r2SCAN predicts that an In atom (bonded to 6 O; 3.73 Å from the defect) at interstitial H (charge +1; as a hydroxyl; nearest metals Ga at 2.3 Å, Ga at 2.5 Å, In at 3.2 Å, Ga at 3.4 Å and In at 3.5 Å) in amorphous InGaZnO4 cooled from the melt at 270 K/ps (remark: not checked against measurements; a learned potential made the glass; includes a lasting rearrangement of the glass; without the cell's charged background, about 0.2 eV higher per unit of positive charge; with the core hole its sign may differ) has an In 1s binding energy shift without final-state effects, relative to the In average in the defect-free film of -0.17 eV and an initial-state In 1s core-level binding energy shift relative to the same atom in the defect-free structure of -0.09 eV.